Calculated properties

Compound & Case & Functional & Remark & Result \\
\hline
clean TiN(100) & reaction CCTBA → Co2(CO)6* + C6H10* (CCTBA = dicobalt hexacarbonyl tert-butylacetylene) at a full inhibitor layer of butanethiol (bound by BuSH → C4H9S* + ½ H2; 5.6 per nm²), less one molecule per cell,, cell footprint 1.78 nm², gas pressure set to 10 Pa & transition-state theory on rev-vdW-DF2//r2SCAN+rVV10 & not checked against measurements; a surface atom is drawn up, over an unknown barrier; from a constrained structure, not a true saddle; its electronic state is in doubt; the inhibitors move aside, over an unknown barrier; the reference layer relaxed to a lower form; with estimated vibrations & log10 of the rate constant of the reaction from the adsorbed state in s⁻¹ (250 °C) -54.1 \\
clean W(110) & reaction Hf(NMe2)4 → C8H23HfN4* + H* (by C-H scission; Hf(NMe2)4 = tetrakis(dimethylamido)hafnium) at a full inhibitor layer of (tert-butyl)(dimethylamino)dimethylsilane (bound by SiMe2(tBu)(NMe2) → SiC8H20N* + ½ H2; 2.0 per nm²), 1.48 nm² of surface per supercell & r2SCAN+rVV10 & not checked against measurements; the inhibitors move aside, over an unknown barrier & transition-state energy (relative to the separated reactants) 1.66 eV; activation barrier (from the adsorbed state) 2.41 eV; shift of the transition-state energy by the inhibitor (inhibited less uninhibited surface, each at its best site) 5.28 eV \\
a-HfO2 (6.7 OH/nm²) & reaction [C4H9S]* + LaCp3 → C5H5* + [C4H9S]La(C5H5)2 (LaCp3 = tris(cyclopentadienyl)lanthanum) at a full inhibitor layer of butanethiol (bound by BuSH + OH* → C4H9S* + H2O; 3.3 per nm²), less one molecule per cell,, cell footprint 1.19 nm², gas pressure set to 10 Pa & transition-state theory on optB88-vdW//r2SCAN+rVV10 & not checked against measurements; no saddle was found; one patch of a glass that a learned potential made; the products lie above the transition state; with estimated vibrations & log10 of the net rate per site in s⁻¹, ignoring competing reactions (150 °C) -23.4; log10 of the net rate per site in s⁻¹, ignoring competing reactions (250 °C) -14.9; log10 of the net rate per site in s⁻¹, ignoring competing reactions (350 °C) -10.7 \\
a-SiO2 (4.1 OH/nm²) & reaction O-H* + HfCp(NMe2)3 → O-Hf(C5H5)(NMe2)2* + HNMe2 (HfCp(NMe2)3 = (cyclopentadienyl)tris(dimethylamido)hafnium) at a full inhibitor layer of CF3COOH (bound by CF3COOH + OH* → C2O2F3* + H2O; 3.4 per nm²), less one molecule per cell,, 1.45 nm² of surface per supercell & HSE06-D3(BJ)//r2SCAN+rVV10 & not checked against measurements; one patch of a glass that a learned potential made; the slab has a lower form & transition-state energy (relative to the separated reactants) -0.64 eV; shift of the transition-state energy by the inhibitor (inhibited less uninhibited surface, each at its best site) 1.03 eV; reaction energy (from the separated reactants to the adsorbed products) -1.00 eV; reaction energy (from the separated reactants to the separated products) -0.89 eV \\
clean Cu(111) & reaction [C2H3O2]* + Ru(PhEt)(Et-chd) → [C2H3O2]Ru(PhEt)* + Et-chd (Ru(PhEt)(Et-chd) = (1-ethyl-1,4-cyclohexadiene)(ethylbenzene)ruthenium) at a full inhibitor layer of acetic acid (bound by AcOH → C2H3O2* + ½ H2; 6.7 per nm²), less one molecule per cell,, 1.48 nm² of surface per supercell & r2SCAN+rVV10 & not checked against measurements; from a constrained structure, not a true saddle; the products lie above the transition state & transition-state energy (relative to the separated reactants) 0.76 eV \\
clean Mo(110) & tricarbonyl(cycloheptatriene)molybdenum adsorbed on a full inhibitor layer of acetic acid (bound by AcOH → C2H3O* + O* + ½ H2; 3.9 per nm²), 1.54 nm² of surface per supercell & r2SCAN+rVV10 & - & shortest distance from the molecule's H to an inhibitor's O 2.32 Å; height of the precursor's Mo above the undisturbed layer's top heavy atom 2.2 Å; net Bader charge of the adsorbed molecule -0.03 e \\
bare Ru(0001) & reaction C9H22NO3Si* → C9H21NO3Si + H* at a full inhibitor layer of (3-aminopropyl)triethoxysilane (bound by APTES → SiC9H22NO3* + ½ H2; 1.3 per nm²), 1.57 nm² cell & transition-state theory on rev-vdW-DF2//r2SCAN+rVV10 & r2SCAN+rVV10 missed its lab check on layers' densities and losses; faster ways of decomposing weren't searched; the loss may only thin the layer & log10 of the net rate per site in s⁻¹, ignoring competing reactions (150 °C) -13.8; log10 of the net rate per site in s⁻¹, ignoring competing reactions (250 °C) -6.8; log10 of the net rate per site in s⁻¹, ignoring competing reactions (350 °C) -2.1; log10 of the net rate per site in s⁻¹, ignoring competing reactions (450 °C) 1.3 \\